{"formula": "AlB3N3P", "sg": "Cm", "case": "+2% biaxial strain in the (001) plane", "xc": "DFT (PBEsol)", "remark": "doubtful", "CBM effective mass [m_0]": 0.84}